Simulation summary

formula, symmetry, case, method, remark, result
Zr2TiPd2Ni2As4, P1, "neutral Ni-on-Zr antisite (11-fold site), 33-atom cell, from the pure elements", PBEsol, -, E_form 3.28 eV
Al3 Ni1 Y3, P-1, "Cu atom occupying a Ni lattice site (CuNi), 1/4 substitution", HSE06, -, energy of substitution 0.55 eV
As6 P9 S3 Sc16 Zr2, P1, two widely spaced dopants, PET-OMat-S (machine-learned potential), "doubtful: the cells may differ in a second way, such as a distortion that only some of them made, so their differences needn't come from the stated change", energy of the pair relative to the two isolated defects -0.083 eV
Lu6IrO12, R-3, -, PBEsol, -, elastic stiffness constant C33 267.9 GPa; elastic stiffness constant C44 80.35 GPa; highest Γ-point phonon frequency of the simulation cell 695.5 cm-1; maximum spin magnetic moment on a single atom 1.275 μB; polycrystalline Poisson's ratio ν (Hill average) 0.307; aggregate compressional wave velocity VP 5.059 km s⁻¹
As1 La2 Sb1, P4/mmm, -, PET-OMat-S (machine-learned potential), -, compression modulus 55 GPa
Ba1 Si1 Sn1 Sr1 Zn2, P3m1, "(11-20) surface, 4.4 Å thick", vdW-DF2, -, E_vac − E_CBM 2.12 eV
Ni2 O7 Y2, Fd-3m, "neutral Y vacancy (VY), periodic cell with 44 atoms", PBEsol, -, theoretical energy of the lowest unoccupied state relative to the highest occupied state 0.000 eV
As1 Ga7 P2 Sb4, R3m, "neutral P vacancy (VP) (site 2 of 2), periodic cell with 42 atoms", r2SCAN, -, average displacement of first-nearest-neighbor atoms away from the defect site -0.566 Å; maximum change in position of a host atom 2.277 Å
Pt2Pd7, P-62m, "neutral Pt vacancy, 27-atom cell", PBEsol, -, average DOS within approximately ±0.4 eV of the Fermi level 1.674 states/eV per atom
Se4 Zr3, C2/m, "(110) surface, 10.4 Å thick", vdW-DF3-opt2, doubtful: it includes the strain energy of another functional's geometry, surface energy per unit area 0.97 J m-2
Al2 N1 P1, P3m1, "Sn atom occupying a P lattice site (SnP) (site 2 of 2), 1/8 substitution", PBEsol, doubtful, energy of substitution 2.62 eV
Ag2Cu3F8, C2/m, "(110) surface, 15.3 Å film", HSE06, -, maximum spin magnetic moment on a single atom 0.838 μB
LN-type zinc tin trioxide, -, -, PET-MAD-S 1.6 (machine-learned potential), -, atomic volume 11.3 Å³/atom
As1 Cu5 Sn1, P4/mmm, -, LDA, -, average DOS within approximately ±0.4 eV of the Fermi level 0.274 states/eV per atom
C2 Ni1 Sc1, -, "slab model of the (100) surface, ~8 Å thick, outermost Ni replaced by Cu", r2SCAN, -, net magnetic moment μ 0.10 Bohr magnetons per atom
SiC, Cm, -, r²SCAN-L, -, average DOS within approximately ±0.4 eV of the Fermi level 0.075 states/eV per atom